First-principles data

At the r2SCAN+rVV10 level, RuCp2 adsorbed on Si(111), with one CH3 on each top Si atom (coverage 0.87 per nm², intact) shows a minimum non-bonding H···H separation, adsorbate to surface of 2.25 Å.

At the r2SCAN+rVV10 level, SiHMe3 adsorbed on TiN(111), with a full layer of O in the places of the next N, and H on one O in three (coverage 1.08 per nm², intact) (remark: an idealized termination) shows a minimum non-bonding H···H separation, adsorbate to surface of 2.05 Å.

At the r2SCAN+rVV10 level, Si5H12 on hydroxylated α-Al2O3(0001) with 15.3 bridging OH per nm² (coverage 0.73 per nm², intact) shows a minimum non-bonding H···H separation, adsorbate to surface of 1.92 Å and a largest Si-Si bond length change, adsorbed minus free molecule of 0.013 Å.